DFT results

We ran MACE-MPA-0 (machine-learned potential) on CdZn3Se3Te [Cm, #8] (uniaxial [001] strain of +3%, laterally clamped) and found that its total energy per atom referenced to zero strain is 5.267 meV/atom and its uniaxial stress (+ tensile, − compressive) is 2.082 GPa. When CdSbO2F [P21/m] is calculated with rVV10, the heat of formation is -1.66 eV/atom. We ran WC on Sc2RuCo [Fm-3m, #225] and found that its theoretical bandgap is 0.00 eV. We ran PBEsol on InPdAu6 [I4/mmm, #139] and found that its volume per atom is 17.0 A^3/atom. When Mn2OSe [I-42d, #122] (fixed Zn2OSe cell) is calculated with HSE06, the highest spin moment of any atom is 4.182 μB. When SrPdH4 [Immm, #71] is calculated with PET-OMAD-S (machine-learned potential) (remark: without LO-TO splitting), the ω_max(Γ) is 1918 1/cm. When Pt5In [P-62m, #189] is calculated with revTPSS, the volume per atom is 15.7 A^3/atom. When MgHfAuZn [F-43m, #216] is calculated with LDA, the K_0 is 136 GPa. When BSi2As [I-42d, #122] (+0.5% biaxial strain parallel to (100)) is calculated with Hartree-Fock, the volume per atom is 16.9 A^3/atom. We ran PBEsol on Zn5Tl2S8 [I-4m2] and found that its C13 is 44.80 GPa, its C33 is 76.75 GPa, its C44 is 34.95 GPa, its Poisson's ratio ν_H in the Hill approximation is 0.301, its speed of sound (longitudinal, polycrystalline) is 4.183 km s⁻¹ and its aggregate shear-wave velocity V_S is 2.233 km s⁻¹. We ran r2SCAN-L on Ti3Mn2Pd [P4/mmm, #123] and found that its volume per atom is 13.9 A^3/atom. When Ga2SeTe2 [R-3m, #166] is calculated with r2SCAN+rVV10 (remark: doubtful: it relaxed to a cell whose proportions differ from the given one's by over 8%), the heat of formation is -0.27 eV/atom.